r2SCAN meta-GGA predicts that monoclinic Ag3 Hf2 In2 [C2/m] has a zz component of the Hf electric-field-gradient tensor in its principal axis system of 10.6 ×10²¹ V/m², an electric field gradient asymmetry η at the hafnium nucleus of 0.74, a magnitude of C$_{Q}$(Hf) of 865 MHz, a highest ν$_{NQR}$(Hf) of 175 MHz, a zz component of the In electric-field-gradient tensor in its principal axis system of 5.53 ×10²¹ V/m² and an electric field gradient asymmetry η at the indium nucleus of 0.43.
r2SCAN meta-GGA predicts that monoclinic ordered Sc$_{2}$Hf$_{0.5}$Zr$_{0.5}$ [C2/c] has a zz component of the Hf electric-field-gradient tensor in its principal axis system of -14.3 ×10²¹ V/m², an electric field gradient asymmetry η at the hafnium nucleus of 0.22, a magnitude of C$_{Q}$(Hf) of 1168 MHz, a highest ν$_{NQR}$(Hf) of 249 MHz, a zz component of the Zr electric-field-gradient tensor in its principal axis system of -6.83 ×10²¹ V/m² and an electric field gradient asymmetry η at the zirconium nucleus of 0.49.
r2SCAN meta-GGA gives MgRhPtSn [I-4m2] a zz component of the Mg electric-field-gradient tensor in its principal axis system of -0.72 ×10²¹ V/m², an electric field gradient asymmetry η at the magnesium nucleus of 0.00, a magnitude of C$_{Q}$(Mg) of 3.46 MHz, a highest ν$_{NQR}$(Mg) of 1.04 MHz, a zz component of the Rh electric-field-gradient tensor in its principal axis system of 2.80 ×10²¹ V/m² and an electric field gradient asymmetry η at the rhodium nucleus of 0.00.
r2SCAN meta-GGA gives monoclinic Rh3 Sb2 Sr2 [C2/m] a zz component of the Sr electric-field-gradient tensor in its principal axis system of -6.56 ×10²¹ V/m², an electric field gradient asymmetry η at the strontium nucleus of 0.87, a magnitude of C$_{Q}$(Sr) of 48.3 MHz, a highest ν$_{NQR}$(Sr) of 7.55 MHz, a zz component of the Sb electric-field-gradient tensor in its principal axis system of 3.78 ×10²¹ V/m² and an electric field gradient asymmetry η at the antimony nucleus of 0.64.
r2SCAN meta-GGA predicts that tetragonal Nb1 Rh3 Zn2 [P4/mmm] has a zz component of the Nb electric-field-gradient tensor in its principal axis system of 4.61 ×10²¹ V/m², an electric field gradient asymmetry η at the niobium nucleus of 0.00, a magnitude of C$_{Q}$(Nb) of 35.7 MHz, a highest ν$_{NQR}$(Nb) of 5.95 MHz, a zz component of the Zn electric-field-gradient tensor in its principal axis system of -0.45 ×10²¹ V/m² and an electric field gradient asymmetry η at the zinc nucleus of 0.00.
r2SCAN meta-GGA gives orthorhombic Hf4 Mn1 N2 [Cmcm] a zz component of the Mn electric-field-gradient tensor in its principal axis system of 2.92 ×10²¹ V/m², an electric field gradient asymmetry η at the manganese nucleus of 0.63, a magnitude of C$_{Q}$(Mn) of 23.3 MHz, a highest ν$_{NQR}$(Mn) of 6.55 MHz, a zz component of the N electric-field-gradient tensor in its principal axis system of 0.67 ×10²¹ V/m² and an electric field gradient asymmetry η at the nitrogen nucleus of 0.82.
r2SCAN+U predicts that trigonal F6 K1 Tl1 W1 [P-31c] has a zz component of the K electric-field-gradient tensor in its principal axis system of 1.54 ×10²¹ V/m², an electric field gradient asymmetry η at the potassium nucleus of 0.00, a magnitude of C$_{Q}$(K) of 2.24 MHz, a highest ν$_{NQR}$(K) of 1.12 MHz, a zz component of the Tl electric-field-gradient tensor in its principal axis system of 4.76 ×10²¹ V/m² and an electric field gradient asymmetry η at the thallium nucleus of 0.00.
r2SCAN meta-GGA predicts that trigonal As2 Se1 Y3 [P-3m1] has a zz component of the As electric-field-gradient tensor in its principal axis system of 1.18 ×10²¹ V/m², an electric field gradient asymmetry η at the arsenic nucleus of 0.00, a magnitude of C$_{Q}$(As) of 8.89 MHz, a highest ν$_{NQR}$(As) of 4.45 MHz, a zz component of the Se electric-field-gradient tensor in its principal axis system of -1.44 ×10²¹ V/m² and an electric field gradient asymmetry η at the selenium nucleus of 0.00.
r2SCAN meta-GGA gives monoclinic Ca2 Cu1 Pt1 [P2$_{1}$/m] a zz component of the Cu electric-field-gradient tensor in its principal axis system of -4.13 ×10²¹ V/m², an electric field gradient asymmetry η at the copper nucleus of 0.88, a magnitude of C$_{Q}$(Cu) of 22.0 MHz and a highest ν$_{NQR}$(Cu) of 12.3 MHz.
r2SCAN+rVV10 gives monoclinic Cl7 Ti1 Tl3 [Cm] a zz component of the Ti electric-field-gradient tensor in its principal axis system of 0.32 ×10²¹ V/m², an electric field gradient asymmetry η at the titanium nucleus of 0.77, a magnitude of C$_{Q}$(Ti) of 1.94 MHz and a highest ν$_{NQR}$(Ti) of 0.389 MHz.
r2SCAN meta-GGA predicts that orthorhombic Bi1 Cu1 O1 S1 [C222$_{1}$] has a zz component of the Bi electric-field-gradient tensor in its principal axis system of -17.0 ×10²¹ V/m², an electric field gradient asymmetry η at the bismuth nucleus of 0.12, a magnitude of C$_{Q}$(Bi) of 174 MHz, a highest ν$_{NQR}$(Bi) of 28.9 MHz, a zz component of the S electric-field-gradient tensor in its principal axis system of 5.21 ×10²¹ V/m² and an electric field gradient asymmetry η at the sulfur nucleus of 0.67.
r2SCAN+rVV10 predicts that Sr3Ca2YTe6 [C2/m] has a zz component of the Ca electric-field-gradient tensor in its principal axis system of 0.16 ×10²¹ V/m², an electric field gradient asymmetry η at the calcium nucleus of 0.33, a magnitude of C$_{Q}$(Ca) of 0.157 MHz and a highest ν$_{NQR}$(Ca) of 0.033 MHz.